First-principles data

Compound; Space group; Method; Result
NbNi3P2; Pm; r2SCAN; volume 12.1 Å³/atom
orthorhombic Mg5 Rh1 Y1; Cmcm; r2SCAN; "electrons per atom (filled shells, Y 4d) 2.4; band centre from the Fermi level (filled shells, Y 4d) -1.90 eV; electrons per atom (filled shells, Rh 4d) 8.8; band centre from the Fermi level (filled shells, Rh 4d) -2.29 eV"